DFT results

| Crystal | Symmetry | System | Theory | Remark | Result |
|---|---|---|---|---|---|
| clean InAs(110) surface | - | C atom (in C2H6In; bonded to 3 H and In; one of 2 alike) of the adsorbed product of the step InMe3 → InMe2* + Me*, coverage 0.64 per nm² | PBEsol ΔSCF on r²SCAN+rVV10 geometries | not checked against measurements; the product may have lower forms | EB(C 1s) − EB(C 1s, C bonded to 3 H and In in gas-phase InMe3) -0.93 eV |
| Al(Me-amd)(CH3)2 adsorbed on Al/Cu-terminated θ-CuAl2(101) | - | Me-amd: N,N'-dimethylacetamidinate | RPBE//rev-vdW-DF2 | the same calculation in rev-vdW-DF2 missed its lab check | E_ads (negative if bound) 0.14 eV; reaction energy to form it from solid aluminum and gaseous CH4, NH3 and H2 5.78 eV |
| beta-Si3N4 | P63/m | (V_N–H_i) defect complex, on the N site with 3 Si neighbours at a mean 1.73 Å, net spin 1 μB at charge +1 and 0 μB at charge 0, in a metastable form at charge +1 | DD-r²SCAN | one charge is never the lowest (negative U); such values missed their lab check | structural relaxation energy of the q = +1 state from the atomic positions of the q = 0 state 1.49 eV; HR factor, q = +1, starting at the q = 0 geometry 38; effective phonon energy ħΩ in charge state +1, along the +1/0 configuration coordinate 35 meV; structural relaxation energy of the q = 0 state from the atomic positions of the q = +1 state 1.80 eV; HR factor, q = 0, starting at the q = +1 geometry 36; effective phonon energy ħΩ in charge state 0, along the +1/0 configuration coordinate 47 meV |
| amorphous In-Ga-Zn-O (In:Ga:Zn = 1:3:2) | - | O atom (bonded to 2 Ga and 2 Zn; to 1 Ga and 2 Zn without the defect; 2.39 Å from the defect) at an O vacancy holding two H (charge 0; as two H on metals; the missing O was bonded to 1 Ga and 3 Zn; nearest metals Zn at 1.7 Å, Zn at 2.0 Å, Ga at 2.3 Å, Zn at 2.9 Å and Ga at 3.2 Å) | LAK on r²SCAN geometries | such values missed their lab check; a learned potential made the glass | ¹⁷O C_Q -1.41 MHz |
| second transition state in the aqueous oxidation of the Ge-Ge bond of Ge(GeH3)(OH)F-GeH3 (a cluster model of germanium) by H2O2 | - | 3 further explicit waters, etchant at 1 mol/L, multistep oxidation; at this point: Ge-O forms, Ge-Ge breaks and O-O breaks | ωB97M-V/SMD//B3LYP-D4 | - | Wiberg bond index of the Ge–Ge bond to the leaving group 0.71; IAO partial charge of the central Ge 1.03 e; leaving-germanium IAO charge 0.31 e |
| α-cristobalite SiO2(101) terminated by 4.9 non-geminal single silanol groups per nm² | - | reaction O-H* + Cu(hfac)2 → O-Cu(hfac)* + Hhfac (first ligand exchange), 1.63 nm² cell | r²SCAN+rVV10 | this method missed its lab check on barriers; the saddle may be that of another motion | energetic span of the reaction path, desorption included (largest rise from any state to a later one) 1.77 eV |
| bulk ZnO (P63mc) in which rhenium occupies 2.78% of the zinc positions (impurity density 1.2×10²¹ cm⁻³) | - | periodic array of neutral dopants, at the undoped r2SCAN lattice, fifth-lowest competing form, site symmetry m | DFT (r2SCAN) | not checked against measurements | ΔE vs. the preferred site-symmetry-1 configuration 0.37 eV; interatomic distance from Re averaged over its first nearest neighbors (1NN) 1.984 Å; shortest bond length around Re 1.933 Å; longest bond distance from Re to its first coordination shell 2.096 Å; displacement of the Re atom from its ideal lattice site 0.37 Å; mag. moment/dopant 0.54 μ_B |
| N-incorporated SiO2 on the polar surfaces of 4H-SiC | - | interstitial H (charge -1; 3.1 Å into the amorphous SiO2 from the interface at the Si face (0001) of 4H-SiC; nearest its centre are H at 0.0 Å, Si at 1.5 Å and O at 2.2 Å) in a stack | PBEsol on HSE06 geometries | atoms' shifts narrowly missed their lab check; one small model of the interface | defect-induced initial-state O 1s core-level shift for one atom 3.5 Å from the defect center -0.62 eV; defect-induced initial-state O 1s core-level shift for one atom 3.6 Å from the defect center -0.40 eV; defect-induced initial-state O 1s core-level shift for one atom 3.7 Å from the defect center -0.58 eV; defect-induced initial-state Si 2p core-level shift for one atom 3.9 Å from the defect center -0.43 eV |
| Ni at the Σ13 (320)[001] symmetric tilt grain boundary in fcc Cu | - | one solute atom per 0.69 nm² | RPBE | only its sign in r2SCAN was checked against measurements | Rice-Wang strengthening energy per solute atom (positive = strengthening, negative = embrittling), solute in its most stable site on either fracture surface 0.02 eV |
| pristine (110) facet of Ta | - | ordered monolayer of the carboxylic acid C7HF5O2 (R-COOH → RCOO* + ½ H2, R = pentafluorophenyl), 4.35 molecules per nm², 2 per cell | rev-vdW-DF2 | not checked against measurements; a carboxylate has bent over, and binds through its carbon too | grafting energy per molecule from the vapour onto the ungrafted surface (favourable when negative) -3.69 eV; monolayer formation energy per unit area from the uncoated surface and the gas (negative if favourable) -16.0 eV/nm² |
| wurtzite BeO | - | (B_Be–F_O) defect complex, in its lowest form at each charge | DD-r²SCAN | not checked against measurements | ΔV_rel (q = +1, EF = EV) 2.8 Å3; relaxation volume at charge +1, Fermi level at the bottom of the conduction band 11.0 Å3; biaxial strain coefficient of the formation energy ((001) plane, tensile strain positive) in charge state +1, Fermi energy at the valence-band maximum -52 meV/%; minimum ∂E_form/∂ε over orientations, uniaxial tension along [100] with lateral relaxation, charge state +1, Fermi level at Ev -54 meV/%; strain coefficient of the formation energy (tension positive) for uniaxial loading along [100] with free lateral relaxation, most positive over orientations, charge +1, Fermi level at EV 49 meV/% |
| the reaction vtms* → Si(CH3)2(CHCH2)* + CH3* on Al/Cu-terminated η2-CuAl(001) (axes b < c < a) | - | vtms: vinyltrimethylsilane, SiC5H12 | optB88-vdW//rev-vdW-DF2 | not checked against measurements | reaction energy with each species adsorbed separately -0.22 eV |
| cadmium telluride (CdTe) | F-43m | in shear on (110) along [1-10], other stresses relaxed | DFT (r2SCAN) | not checked against measurements; in r2SCAN an instability sets in before the peak | engineering shear strain at peak shear stress 59.5 % |
| a shorted capacitor of wurtzite Al0.67Sc0.33N (0001) between Pt(111) electrodes | - | 8 cation planes thick, ordered alloy with zigzag chains of the rarer cation, fcc Pt strained to fit the film, abrupt single-domain model, with Nb in place of the metal of the electrode's first plane at its top interface, polarized toward the top interface | RPBE on r²SCAN+rVV10 geometries | not checked against measurements; an electrode reconstructed | out-of-plane electric field in the film (negative when opposite to the polarization) -0.8 MV/cm |
| RhCl(PF3)2(ads) on B-precovered Rh(211) with an B areal density of 11.2 × 10^14 cm⁻² | - | 1.78 nm² cell | optB88-vdW//rev-vdW-DF2 | the same calculation in rev-vdW-DF2 missed its lab check on clean surfaces; the surface itself rearranges; a bond is so stretched that an adsorbate may be little more than its pieces; it may split as it lands | E_ads (negative if bound) -4.02 eV |
| amorphous In-Ga-Zn oxide (In:Ga:Zn = 3:2:1) | - | O atom (bonded to 2 In and 1 Ga; 3.00 Å from the defect) at interstitial H (charge -1; as a hydroxyl; nearest metals In at 2.6 Å, Zn at 2.6 Å, In at 2.7 Å, Ga at 2.8 Å and Ga at 3.0 Å) | LAK on r²SCAN geometries | such values missed their lab check; a learned potential made the glass; it may ionize in a larger cell; metals trap two of the electrons, and in HSE06 such forms are almost never as stable as charge +1; the sign means little, as η is near 1 | ¹⁷O C_Q -4.84 MHz |
| bare bixbyite In2O3(111) | - | etch step *OH + *OH → *O + H2O(g) (H2O forming from OH and a neighbouring OH; once the site has reacted with 2 HBr), 1.78 nm² cell | HSE06-D3(BJ)//r²SCAN+rVV10 | the initial surface may have a lower form | theoretical band gap of the thin slab before the reaction step, including surface states 2.40 eV; highest occupied orbital energy of the initial slab on the absolute vacuum scale -7.18 eV; vacuum-aligned LUMO level of the starting slab -4.78 eV |
| Al substituting for Ta at the (11-21) twin boundary in WC-type TaN | - | one solute atom per 0.66 nm² | DFT (r2SCAN) | not checked against measurements; the host has moments that may be an artifact | Rice-Wang strengthening energy per solute atom (positive = strengthening, negative = embrittling), solute in its most stable site on either fracture surface -2.41 eV; solute-induced change in work of separation, with the solute at its most stable site on either fracture surface -0.59 J m-2; energy to transfer the solute from a substitutional site in bulk TaN to its most stable site on either fracture surface -3.84 eV |
| Co/Si-terminated CoSi2(110) with adsorbed CH3N(CH)CHCH | - | - | rev-vdW-DF2 | this method missed its lab check | formation energy relative to CH4(g), NH3(g) and H2(g) 3.82 eV |
| 4H-SiC | - | (Sc_Si–F_i) defect complex, 4H polytype, charge -1, spin 1/2, on the quasi-cubic site of Si, about C1 symmetry, nucleus: Si with 4 C at 1.87 to 1.89 Å, 4.38 Å from the atom with the most spin | PBEsol on HSE06 geometries | this charge is never the stable one; the isotropic part lacks core polarization | isotropic part of the ²⁹Si hyperfine tensor -14.9 MHz; ²⁹Si anisotropic hyperfine parameter b (with A∥ = a + 2b) -3.38 MHz |
| amorphous In-Ga-Zn oxide (In:Ga:Zn = 1:4:1) | - | Ga atom (bonded to 5 O; 3.37 Å from the defect) at an O vacancy holding one H (charge -1; as H on metal; the missing O was bonded to 1 In and 2 Ga; nearest metals In at 1.8 Å, Ga at 1.8 Å, Ga at 2.4 Å, Ga at 3.2 Å and Ga at 3.3 Å) | DFT (r2SCAN) | not checked against measurements; a learned potential made the glass; metals trap two of the electrons, and in HSE06 such forms are almost never as stable as charge +1; without the cell's charged background, about 0.2 eV higher per unit of positive charge; with the core hole its sign may differ | initial-state ΔBE(Ga 1s) vs. the Ga mean in the defect-free film -0.19 eV; Ga 1s BE shift (initial state only, same atom, defective minus pristine) 0.17 eV |
| reaction Ru(PhEt)(chd)* + O* → Ru(chd)* + cyclo[C(CH2CH3)CH(O)CHCHCHCH]* on Ru(10-15) precovered with 5.9 O per nm² | - | 1.69 nm² cell, PhEt: ethylbenzene, chd: 1,3-cyclohexadiene | optB88-vdW//rev-vdW-DF2 | the same calculation in rev-vdW-DF2 missed its lab check on clean surfaces' barriers; a bond is so stretched that an adsorbate may be little more than its pieces; the layer rearranges into a higher form than its reference, and a lower one may exist; the search may have missed a lower arrangement of the layer; the barrier may be too low, as DFT didn't follow the whole path; only an estimate, as no saddle converged | activation barrier from reactants adsorbed at infinite separation 1.35 eV |
| a-Si2N2O (1.7 NH2 nm⁻², 3.4 OH nm⁻², 3.4 NH nm⁻²) | - | etch step (*N)(*O)2Si(NH2) + HF(g) + NH3(g) → (*O)2SiF(NH2) + *NH + NH3(g) (HF breaking the Si-N back bond, with NH3 as the proton's relay), at the Si that starts bonded to O at 1.63, O at 1.64, N at 1.71 and N at 1.72 Å, whose 1.72 Å bond breaks, 1.18 nm² cell | r²SCAN+rVV10 | its edge-sharing tetrahedra may be unusually reactive; one patch of a glass that a learned potential made; one site of one small amorphous model; the surface is metastable, as it has a lower form | length of the newly formed Si–F bond in the product 1.61 Å; length of the newly formed N–H bond in the product 1.01 Å |
| ordered Hf0.5Zr0.5O2 | Pc | (C_O–W_Hf) defect complex, polar orthorhombic phase, Hf and Zr in alternate (001) planes, charge -1, spin 1/2, on the O site with 1 Hf and 2 Zr at a mean 2.11 Å, about C1 symmetry, nucleus: Zr with 6 O at 2.10 to 2.28 Å and 1 C at 2.15 Å, 3.53 Å from the atom with the most spin | hybrid DFT (HSE06) | hardly checked against measurements for such a metal; the isotropic part is numerically unsure by about 3 MHz; the isotropic part lacks core polarization | ⁹¹Zr Fermi contact term A_iso 8.14 MHz |
| gas-phase reaction of RuH2(PF3)3 with SiH2Cl2 giving the oxidative-addition product RuH2(SiH2Cl)Cl(PF3)3 | - | - | transition-state theory with Eckart tunneling on PBE0-D3(BJ)//ωB97X-D3(BJ) | the same calculation in ωB97M-V missed its lab check on rates; overstated, as the saddle lies below the reactants; may be far slower at low pressure | log10 of the high-pressure-limit rate constant (cm³ molecule⁻¹ s⁻¹) at 100 °C -12.2; log10 of the high-pressure-limit rate constant (cm³ molecule⁻¹ s⁻¹) at 200 °C -13.1; log10 of the high-pressure-limit rate constant (cm³ molecule⁻¹ s⁻¹) at 300 °C -13.7; log10 of the high-pressure-limit rate constant (cm³ molecule⁻¹ s⁻¹) at 400 °C -14.0 |
| amorphous InGaZnO4 (a-InGaZnO4) | - | O atom (bonded to 1 In and 2 Ga; 3.55 Å from the defect) at an O vacancy with one H 2.7 Å away (charge -1; as H on metal; the missing O was bonded to 1 In and 2 Zn; the metals nearest to the vacant site are Zn at 1.2 Å, Zn at 1.8 Å, In at 2.3 Å, Ga at 2.9 Å and Ga at 2.9 Å) | DFT (r2SCAN) | not checked against measurements; a learned potential made the glass; metals trap two of the electrons, and in HSE06 such forms are almost never as stable as charge +1; without the cell's charged background, about 0.2 eV higher per unit of positive charge; with the core hole its sign may differ | initial-state ΔBE(O 1s) vs. the O mean in the defect-free film 0.15 eV; O 1s BE shift (initial state only, same atom, defective minus pristine) -0.02 eV |
| amorphous In-Ga-Zn-O (In:Ga:Zn = 2:3:1) | - | Zn atom (bonded to 3 O; to 4 O without the defect; 2.92 Å from the defect) at an O vacancy (charge 0; the missing O was bonded to 2 Ga and 1 Zn; nearest metals Ga at 0.9 Å, Ga at 2.0 Å, Zn at 2.2 Å, Zn at 2.9 Å and Ga at 3.2 Å) | DFT (r2SCAN) | not checked against measurements; a learned potential made the glass; includes a lasting rearrangement of the glass; with the core hole its sign may differ | initial-state ΔBE(Zn 1s) vs. the Zn mean in the defect-free film 0.18 eV; Zn 1s BE shift (initial state only, same atom, defective minus pristine) 0.29 eV |
| substitutional lanthanum on an tungsten site in a-WSi2 | - | mean over sites | DFT (r2SCAN) | not checked against measurements; a learned potential made the glass; some hops differ from the host atom's; only 2 sites gave a value; sites were chosen for an easy hop of the host's atom | energy gained on bringing a W vacancy from far away to a neighbouring site 2.08 eV |
| Ti on Si's site with added H near the interface of HfO2/SiO2 on Si0.75Ge0.25(001) strained to Si | - | 3.2 Å into the Si0.75Ge0.25 from interface 1, the upper (001) face of Si0.75Ge0.25 against SiO2 | hybrid DFT (HSE06) | one site in one model; the passivant doesn't stay bonded at the defect; includes a wider rearrangement of the stack; not checked against measurements | EB for H relative to H_i 6.6 Å into Si0.75Ge0.25 (EF at Si0.75Ge0.25 VBM, EB > 0 bound) 1.23 eV |
| gas-phase reaction of PtCl2(CO)2 with Cl2 giving the oxidative-addition product PtCl4(CO)2 | - | - | transition-state theory with Eckart tunneling on PBE0-D3(BJ)//ωB97X-D3(BJ) | the same calculation in ωB97M-V missed its lab check on rates; spin-contaminated; may be far slower at low pressure | log10 of the high-pressure-limit rate constant (cm³ molecule⁻¹ s⁻¹) at 100 °C -41.4; log10 of the high-pressure-limit rate constant (cm³ molecule⁻¹ s⁻¹) at 200 °C -35.5; log10 of the high-pressure-limit rate constant (cm³ molecule⁻¹ s⁻¹) at 300 °C -31.7; log10 of the high-pressure-limit rate constant (cm³ molecule⁻¹ s⁻¹) at 400 °C -28.9 |
| bare GaN(10-10) | - | ordered monolayer of the phosphonic acid C11H26NO3P (R-PO(OH)2 → RPO3H* + H*, R = 11-aminoundecyl, H* on a surface anion) | BEEF-vdW on rev-vdW-DF2 geometries | this kind of calculation missed its lab check; at one density or more, protons moved, so the layer isn't quite the equation's product | grafting density σ with minimum energy per molecule (σ = 2.43, 3.04 or 4.06) 2.43 molecules/nm² |
| non-crystalline GeSe2 | - | reaction Ge-Se + HCl → Ge-Cl + H-Se of one molecule with one Ge-Se bond, at one 2.38 Å bond picked as typical, with the attacked Ge bonded to 4 Se, and the leaving Se to 2 Ge at an angle of 80° to the bond | r²SCAN on r²SCAN+rVV10 geometries | barely checked against measurements; a learned potential made the glass; probably about 0.2 eV too low, to judge by coupled cluster on molecules; the highest of 2 saddles | barrier height ΔE‡ relative to the infinitely separated molecule and glass 1.04 eV; Ea (from the molecule's lowest state next to the bond) 1.23 eV |